| Compound | Space group | System | Method | Density of states within about 0.2 eV of the Fermi level [states/eV per atom] |
|---|---|---|---|---|
| tetragonal NbNiNO | P4/nmm | - | DFT (PBEsol) | 0.506 |
| VPt3 | P63/mmc | no spin | TASK | 1.129 |